DFT results

Crystal & Symmetry & Method & Largest atomic moment [μB] & Magnetisation [T] & Size of the spin polarisation at Fermi level [%] & Lead of parallel spins over the best other order [meV per magnetic atom] \\
\hline
Co$_{2}$OsSi & F-43m, no. 216 & r2SCAN & 1.85 & 0.85 & 60 & 70 \\